DFT results

When monoclinic Na₃CrSiCO₇ in P2₁/m, monoclinic is calculated with AM05, the largest spin moment on one atom is 2.310 μB.
We ran r²SCAN on a neutral Cs interstitial in orthorhombic Cs₂TiSb₂ in Ibam, orthorhombic (30-atom cell, chemical potentials of the pure elements) and found that its formation energy is 0.05 eV.
We ran r²SCAN+rVV10 on Zn substituting for V in YVO4 in I41/amd (1 in 8) and found that its calculated widest gap near the Fermi level is 2.507 eV and its calculated gap between filled and empty levels is 0.000 eV. When undoped YVO4 (I41/amd) is measured, the optical gap is 4.0 eV (absorption edge, approximate).
We ran AM05 on C substituting for N in RbVN2 in Fd-3m (1 in 16) (remark: doubtful: it includes the strain energy of another functional's geometry) and found that its substitution energy is 3.31 eV.
When the (100) surface plane of orthorhombic Rb₂PtTe₂ in Immm, orthorhombic (10.0 Å thin film) is calculated with r²SCAN (remark: doubtful), the work function is 3.31 eV.
When Cu substituting for Au in Nb2AuC in R-3m (1 in 7) is calculated with r²SCAN, the substitution energy is 0.84 eV.
We ran GGA-PBEsol on tetragonal Mg₃TiNi₄ in P4/mmm, tetragonal and found that its formation energy is -0.21 eV/atom.
When the (101) surface plane of tetragonal CaRhBi₂ in P4/nmm, tetragonal (8.2 Å thin film) is calculated with r²SCAN, the density of states within about 0.2 eV of the Fermi level is 0.307 states/eV per atom.
We ran GGA-PBEsol on the (112̄0) surface plane of trigonal HfV₃In₂C₂ in P3m1, trigonal (7.6 Å thin film) and found that its surface energy is 2.32 J/m2.
When cubic MgNbOsGa in F4̄3m, cubic is calculated with HISS+SOC, the calculated smallest direct gap is 1.433 eV.
We ran TM on the (001) surface of Ta2WC3 in I4/mmm (13.2 Å film) (remark: doubtful: it includes the strain energy of another functional's geometry) and found that its surface energy is 1.64 J/m2.
When a neutral Sb vacancy (next to 4 Ga) in InGa4AlSb6 in P2 (24-atom cell) is calculated with HSE, the calculated gap between filled and empty levels is 0.000 eV.
We ran HSE on a Te dopant on a Se site (site 1 of 2) in orthorhombic CuBSe₂ in Pna2₁, orthorhombic (1-in-16 replacement) (remark: doubtful: it includes the strain energy of another functional's geometry) and found that its substitution energy is 0.81 eV.
When LaRhNiGa2 in P4/nmm is calculated with GGA-PBEsol, the volume is 17.5 Å³/atom.
We ran HSE on orthorhombic MgAgLa₄HgSn in Pmmm, orthorhombic and found that its transverse speed of sound in a polycrystal is 1.727 km/s and its elastic Debye temperature is 184.5 K.
We ran r²SCAN on the (100) surface plane of tetragonal AcZn₂VN₄ in I4̄2m, tetragonal (5.3 Å thin film) and found that its calculated smallest direct gap is 0.778 eV.
We ran GGA-PBEsol on orthorhombic In₅SbP₂S₃ in Pmm2, orthorhombic and found that its reflectance at 589 nm is 33.63 %, its refractive index at 589 nm is 3.693, its extinction coefficient at 589 nm is 0.482, its refractive index at 193 nm is 1.296 and its extinction coefficient at 193 nm is 2.094.
We ran GGA-PBEsol on a neutral Y vacancy in YCuSi in P4/nmm (24-atom cell, from the pure elements) and found that its formation energy is 3.91 eV.
When the (101̄0) surface plane of rhombohedral Sc₃Pt₄In in R3̄m, rhombohedral (5.3 Å thin film) is calculated with r²SCAN, the work function is 3.70 eV.
We ran r²SCAN+D3(BJ)-ATM on a Sb dopant on a Te site in triclinic ZnGaAlSe₃Te in P1, triclinic (1-in-5 replacement) (remark: doubtful: it includes the strain energy of another functional's geometry) and found that its substitution energy is 1.51 eV.
When the (100) surface plane of orthorhombic Sr₃Al₂SnGe in Imm2, orthorhombic (4.3 Å thin film) is calculated with v2-sregTM, the density of states within about 0.2 eV of the Fermi level is 0.893 states/eV per atom.
We ran MACE-MPA-0 (machine-learned potential) on the (010) surface plane of orthorhombic Ti₄Ni₂P₃ in Amm2, orthorhombic (10.7 Å thin film) and found that its surface energy is 1.97 J/m2.
When a Si dopant on a C site (site 2 of 2) in monoclinic Ti₈C₃N₄ in C2/m, monoclinic (1-in-6 replacement) is calculated with r²SCAN, the substitution energy is 4.48 eV.
When stannite copper cadmium germanium sulfide is calculated with DD-r²SCANH, the calculated widest gap near the Fermi level is 1.398 eV and the calculated gap between filled and empty levels is 1.398 eV. When Cu2CdGeS4 (orthorhombic, Pmn21) is measured, the band gap is 2.05 eV.